LDA predicts that Pb2RuTaO6 [P4/mmm] (at p = 15 GPa) (remark: doubtful: the smearing may have much effect on the result) has a density of states within about 0.2 eV of the Fermi level of 0.432 states/eV per atom and a largest spin moment on one atom of 0.000 μB.

PET-OMat-S (machine-learned potential) gives Mg4La2AuAg [Pm] a shear modulus (Hill average) of 20.68 GPa, a Young's modulus (Hill average) of 54.27 GPa, a highest zone-centre vibration of the computed cell of 240.9 cm⁻¹, an energy relative to the Amm2 order with 67% unlike pairs of -0.761 meV/atom, a Poisson's ratio (Hill average) of 0.312 and a longitudinal speed of sound in a polycrystal of 3.669 km/s.

r2SCAN gives MgGa2Te4 [Aem2] a volume of 32.5 Å³ per atom.

HSE06 gives Li2PbGeS3Se [Cmm2] (ordered Cm structure with 44% unlike-atom pairs) a calculated band gap of 2.61 eV.

MACE-MPA-0 (machine-learned potential) predicts that IrCu4Ag [P3m1] has a shear modulus (Hill average) of 49.30 GPa, a Young's modulus (Hill average) of 132.7 GPa, an elastic constant C11 of 241.2 GPa, an elastic constant C12 of 140.7 GPa, an elastic constant C13 of 81.24 GPa and an elastic constant C33 of 216.5 GPa.

r2SCAN0 predicts that AlGaSe2 [Cm] has a calculated band gap of 3.01 eV.

r2SCAN predicts that Ba3Al2In4 [C2/m] (at p = 6 GPa) has a density of states within about 0.2 eV of the Fermi level of 0.443 states/eV per atom.

PET-OMat-S (machine-learned potential) predicts that SrAg3 [R-3m] has a shear modulus (Hill average) of 15.25 GPa, a Young's modulus (Hill average) of 40.13 GPa, an elastic constant C11 of 82.54 GPa, an elastic constant C12 of 40.95 GPa, an elastic constant C13 of 15.81 GPa and an elastic constant C33 of 43.89 GPa.

r2SCAN predicts that Cr6Al2O [P-3m1] has a volume of 11.5 Å³ per atom.

PBEsol gives MgScBi [P4/nmm] a volume of 24.8 Å³ per atom.

SCAN predicts that Lu3Ta2N5O2 [I4/mmm] (remark: doubtful: it includes the strain energy of another functional's geometry) has a formation energy of -1.92 eV per atom.

PBEsol gives AlB5N6 [P3m1] (at 9 GPa) a static dielectric constant of 7.9.

r2SCAN gives HfSn3O8 [C2/m] a formation energy of -2.39 eV per atom.

DD-r2SCANH predicts that SiCl4 [I-43m] (remark: doubtful: the result may owe much to the strain of another method's geometry) has a reflectance at 589 nm of 3.713 %, a refractive index at 589 nm of 1.477 and a refractive index at 193 nm of 1.556.

r2SCAN+rVV10 predicts that CrF6 [R-3] ((11-20) biaxial strain, ε∥ = +1.5%, ε⊥ = 0) has a mean distance to the nearest neighbour of 1.739 Å, a shortest distance from Cr to its first shell of neighbours of 1.739 Å and a longest distance from Cr to its first shell of neighbours of 1.739 Å.

HSE06 predicts that PdCuAuIn [Pmmm] (remark: doubtful: it includes the strain energy of another functional's geometry) has a formation energy of -0.37 eV per atom.